Computed values

La6Ge3N2 in I4/mmm, #139 | r²SCAN | avg. Bader vol. (La) 24.0 Å^3 | avg. Bader vol. (Ge) 41.0 Å^3 | avg. Bader vol. (N) 16.5 Å^3
AgMnAs2O7 in C2, #5 | r2SCAN+U | avg. Bader vol. (Ag) 17.2 Å^3 | avg. Bader vol. (Mn) 8.2 Å^3 | avg. Bader vol. (As) 7.7 Å^3 | avg. Bader vol. (O) 13.9 Å^3
Nb2RhIr3 in Cmmm, #65 | r²SCAN | avg. Bader vol. (Nb) 11.8 Å^3 | avg. Bader vol. (Rh) 14.3 Å^3 | avg. Bader vol. (Ir) 17.6 Å^3
Sr3Mn2WO9 in P-3m1, #164 | r2SCAN+U | avg. Bader vol. (Sr) 15.8 Å^3 | avg. Bader vol. (Mn) 7.5 Å^3 | avg. Bader vol. (W) 8.2 Å^3 | avg. Bader vol. (O) 12.6 Å^3
Rb3TlAs2 in Ibam, #72 | r2SCAN+rVV10 | avg. Bader vol. (Rb) 32.4 Å^3 | avg. Bader vol. (Tl) 26.8 Å^3 | avg. Bader vol. (As) 47.5 Å^3
Sr2Zn4GaSi3 in P-4m2 | r²SCAN | avg. Bader vol. (Sr) 18.2 Å^3 | avg. Bader vol. (Zn) 16.6 Å^3 | avg. Bader vol. (Ga) 19.9 Å^3 | avg. Bader vol. (Si) 23.1 Å^3
RbCoOsP2 in I-4m2 | r²SCAN | avg. Bader vol. (Rb) 25.6 Å^3 | avg. Bader vol. (Co) 12.0 Å^3 | avg. Bader vol. (Os) 19.2 Å^3 | avg. Bader vol. (P) 22.1 Å^3
ZrCoRu2B in P4/mmm | r²SCAN | avg. Bader vol. (Zr) 12.7 Å^3 | avg. Bader vol. (Co) 12.2 Å^3 | avg. Bader vol. (Ru) 17.0 Å^3 | avg. Bader vol. (B) 6.9 Å^3
Na2Ir(OH)6 in P-1, #2 | r2SCAN+rVV10 | avg. Bader vol. (Na) 7.9 Å^3 | avg. Bader vol. (Ir) 12.6 Å^3 | avg. Bader vol. (O) 15.1 Å^3 | avg. Bader vol. (H) 2.4 Å^3
YMnTe3 in P2_1/m, #11 | r2SCAN+rVV10 | avg. Bader vol. (Y) 16.4 Å^3 | avg. Bader vol. (Mn) 13.4 Å^3 | avg. Bader vol. (Te) 37.0 Å^3
FeCo4Ni4 in I4/mmm | r²SCAN | avg. Bader vol. (Fe) 10.3 Å^3 | avg. Bader vol. (Co) 10.7 Å^3 | avg. Bader vol. (Ni) 10.9 Å^3
Zr4In in Imma | r²SCAN | avg. Bader vol. (Zr) 21.2 Å^3 | avg. Bader vol. (In) 27.6 Å^3